Simulation summary

According to r2SCAN ΔSCF on r2SCAN+rVV10 geometries, a surface Ag atom (bonded to H and 9 Ag; level with the adsorbate-free surface's top heavy atom; one of 4 alike) beside the adsorbed product of the step H2 → H* + H* (H2 dissociates at a bond to H) on bare Ag(111) (coverage 0.87 per nm²) (remark: the product may have lower forms) has an Ag 3d5/2 binding energy (referenced to the Fermi level, calibrated to one measured line) of 368.25 eV, a ΔBE(Ag 3d5/2) vs. the substrate peak of -0.06 eV, an initial-state Ag 3d5/2 chemical shift referenced to the substrate signal of -0.09 eV and an Ag 3d5/2 core-level shift from the substrate line (final-state part only) of 0.03 eV.